Computed values

| Compound | Symmetry | Case | Theory | Remark | Result |
|---|---|---|---|---|---|
| MgSi | P21/m | - | LDA | doubtful: it includes the strain energy of another functional's geometry | E_f -0.1 eV per atom |
| In2AlAs3 | C2221 | - | r2SCAN | - | theoretical bandgap 0.9 eV |
| BaMgAg2 | R-3m | - | BEEF-vdW | - | average DOS within approximately ±0.2 eV of the Fermi level 0.547 states/eV per atom; mean Fermi velocity ⟨v_F⟩ 5.938 10⁵ m/s |
| Pb2GeSn | Pmm2 | at 4.5 GPa | HSE06 | - | volume 32 Å^3/atom |
| Lu2RuNi3 | R-3m | -2.4% biaxial strain in the (10-10) plane | r2SCAN+rVV10+SOC | - | average DOS within approximately ±0.2 eV of the Fermi level 0.878 states/eV per atom |
| CdZn3S4 | Amm2 | +1.6% biaxial strain in the (001) plane | PET-MAD-S 1.6 (machine-learned potential) | - | energy relative to the unstrained structure 2.445 meV/atom; average in-plane stress (tensile positive) 1.152 GPa |
| MgTe | F-43m | - | PBEsol | - | lattice thermal conductivity (κ_xx + κ_yy + κ_zz)/3 at room temperature 11.04 W/m·K; orientation-averaged phonon thermal conductivity at room temperature for isotopically pure material 11.39 W/m·K |
| Ga2Sc3N5 | R3m | on the lattice of Ga2Al3N5 | PBEsol | without LO-TO splitting | top zone-centre optical mode 868 cm-1 |